First-principles data

- decomposition of NbF5* to NbF4* + F* over silicon-terminated NbSi2(10-12) with preadsorbed hydrogen (9.8 atoms/nm²), 1.53 nm² surface supercell: rev-vdW-DF2 (remark: the layer rearranges into a higher form than its reference, and a lower one may exist) d_TS(Nb-F), breaking bond 2.96 Å, transition-state imaginary-mode wavenumber with immobile slab atoms, sign dropped 51 cm^-1, net adsorbate charge at the transition state from Bader analysis -1.61 e, ΔZPE‡ (forward) -0.01 eV